When a Na_{Ca} center in calcium monoaluminate [P2₁/m] (1 of 4 replaced) is calculated with hybrid DFT (HSE06) (remark: doubtful: it includes the strain energy of another functional's geometry), the substitution energy is 5.7 eV. We ran DFT (r2SCAN) on a (112̄0)-oriented surface of BaFeTeO₆ [P312] (7.6 Å thick) (remark: doubtful) and found that its theoretical band gap is 0.0 eV. When a (010)-oriented surface of Ca₂PdCuAl₄ [Amm2] (8.3 Å thick) is calculated with DFT (r2SCAN), the work function is 3.8 eV. When Ba₃HfTiMnO₉ [P3m1] is calculated with DFT (PBEsol), the density is 7.296 g/cm³, the mean distance to the nearest neighbour is 2.120 Å, the lattice constant a is 5.640 Å, the lattice constant c is 6.917 Å, the mean distance from Hf to its 6 nearest neighbours is 2.069 Å and the mean distance from Ti to its 6 nearest neighbours is 1.984 Å.